DFT results

1. ordered Ba<sub>0.5</sub>Sr<sub>2.5</sub>SnTe<sub>4</sub> (No. 38): DFT (r2SCAN) electron effective mass 0.48 m_e
2. Ba3AlInO6 (Cmcm): DFT (r2SCAN) electron effective mass 0.48 m_e
3. orthorhombic perovskite LaYO<sub>3</sub>: DFT (r2SCAN) (remark: doubtful) electron effective mass 2.27 m_e
4. ordered In<sub>0.2</sub>Al<sub>0.8</sub>N (No. 82): r2SCAN+SOC electron effective mass 0.28 m_e
5. ordered Sn<sub>0.25</sub>Ge<sub>0.5</sub>Si<sub>0.25</sub>S<sub>2</sub> (No. 3): LAK electron effective mass 1.08 m_e
6. Ca<sub>4</sub>MoW<sub>2</sub>SeO<sub>16</sub> (No. 3): DFT (PBEsol) (remark: doubtful) electron effective mass 4.52 m_e
7. V<sub>2</sub>CdBr<sub>6</sub> (No. 12): r2SCAN+D3(BJ)-ATM (remark: not the ground state) electron effective mass 0.45 m_e
8. Pb<sub>4</sub>CdTe<sub>5</sub> (No. 12): DFT (r2SCAN) (remark: doubtful) electron effective mass 0.15 m_e
9. SrPbZr<sub>2</sub>Se<sub>6</sub> (No. 31): DFT (r2SCAN) electron effective mass 0.65 m_e
10. Mg<sub>6</sub>Se<sub>4</sub>TeS (No. 8): DFT (r2SCAN) electron effective mass 0.23 m_e
11. MoKCs2BrCl5 (I4mm): revTPSS (remark: doubtful) electron effective mass 2.30 m_e
12. KGaPo<sub>2</sub> (No. 140): TM electron effective mass 0.26 m_e
13. ordered Zn<sub>1.5</sub>Cd<sub>0.5</sub>GaNO<sub>2</sub> (No. 1): DFT (PBEsol) electron effective mass 0.12 m_e
14. AlInSi2S6 (P312): DFT (r2SCAN) electron effective mass 0.27 m_e
15. KNa2VSe4 (I-42m): DFT (r2SCAN) electron effective mass 1.11 m_e
16. MgLaNO (No. 29): DFT (PBEsol) (remark: doubtful) electron effective mass 1.53 m_e
17. RbLi2InCl6 (R-3): vdW-DF-C09 electron effective mass 0.76 m_e
18. NaAsS<sub>2</sub> (No. 15): r2SCAN+rVV10 electron effective mass 0.42 m_e
19. ordered Ta<sub>1.25</sub>Nb<sub>0.75</sub>O<sub>3</sub> (No. 1): DFT (PBEsol) (remark: doubtful) electron effective mass 1.91 m_e
20. Rb<sub>2</sub>PdH<sub>4</sub> (No. 139): DFT (PBEsol) electron effective mass 0.83 m_e
21. ordered MoSSe<sub>0.5</sub>Te<sub>0.5</sub> (No. 6): DFT (LDA) electron effective mass 0.66 m_e
22. TaOI<sub>2</sub> (No. 12): HSE06+D3 electron effective mass 0.80 m_e
23. Cs<sub>2</sub>InBr<sub>5</sub> (No. 107): SG4 electron effective mass 0.49 m_e
24. Cs<sub>2</sub>AuMnBr<sub>6</sub> (No. 139): HISS electron effective mass 0.38 m_e
25. BiSeCl (Pnma): WC electron effective mass 0.36 m_e
26. Ga<sub>5</sub>AlN<sub>3</sub>Sb<sub>3</sub> (No. 8): TASK electron effective mass 0.12 m_e
27. ordered Na<sub>0.5</sub>Li<sub>0.5</sub>CN (No. 26): DFT (LDA) (remark: doubtful) electron effective mass 5.49 m_e
28. Te<sub>4</sub>As<sub>3</sub>PS<sub>2</sub> (No. 8): DFT (LDA) electron effective mass 0.08 m_e
29. Zr<sub>3</sub>Ni<sub>4</sub>As<sub>2</sub>Sb<sub>2</sub> (No. 121): DFT (PBEsol) electron effective mass 0.40 m_e
30. LiCdPSe<sub>4</sub> (No. 82): r2SCAN+D3(BJ) electron effective mass 1.11 m_e
31. InSiS3 (P-31m): r2SCAN+D3(BJ) electron effective mass 0.23 m_e
32. Sn2O3 (C2/m): r2SCAN+D3(BJ)-ATM electron effective mass 0.36 m_e